1. Si₀.₅Ge₀.₅(100)-(2×1):Cl with one Cl per dimer atom, Mo atom (in Cl2MoO2; bonded to 2 O and 2 Cl, and to Cl of the surface) of reacted MoO2Cl2 (turned into Cl3MoO2 (with Cl from the slab, on Si)), coverage = 0.82/nm2: HSE06 ΔSCF on r2SCAN+rVV10 geometries (remark: not checked against measurements; one random arrangement of the alloy; other products may be lower; less sure, as electrons probably drifted into a level that the hole pulls down; less sure for a transition metal in a compound) core-level Mo 3d5/2 binding-energy shift (relative to Mo bonded to 2 O and 2 Cl in gaseous MoO2Cl2) -2.48 eV
2. the reaction CH3CH2OH* + Cl* → CH3CH2O* + HCl* on Mo(110) precovered with 8.0 Cl per nm², 1.12 nm² cell: RPBE//rev-vdW-DF2 (remark: the barrier may be too high, as the path starts above the reactants' lowest state; the layer rearranges into a higher form than its reference, and a lower one may exist; it binds differently on the clean surface) energy of the transition state less that on the clean surface, both relative to the gas 1.71 eV
3. baddeleyite-type hafnium(IV) oxide, C-for-O substitution paired with a Ta-for-Hf substitution, charge +2, spin 1/2, on the O site with 3 Hf at a mean 2.08 Å, about C1 symmetry, nucleus: Hf with 7 O at 2.03 to 2.24 Å, 3.11 Å from the atom with the most spin: hybrid DFT (HSE06) net spin on the atom (in its Voronoi cell) 0.010 electrons, net s spin on the atom (in its PAW sphere) 0.001 electrons, net p spin on the atom (in its PAW sphere) 0.001 electrons, net d spin on the atom (in its PAW sphere) 0.008 electrons
4. a single Al adatom on Al(111) with Ag in a quarter of its top layer: r2SCAN+rVV10 (remark: the added element's arrangement is assumed) energy change on exchange with a surface atom -0.011 eV